Sc4Pt2PdAg (R-3m), neutral Pt-on-Sc antisite (14-fold site), 32-atom cell / hybrid DFT (HSE06) / electronic density of states near the Fermi level (within about 0.4 eV) 0.496 states/eV per atom
silver trifluoride (No. 204) / DFT (r2SCAN) / electronic density of states near the Fermi level (within about 0.4 eV) 0.243 states/eV per atom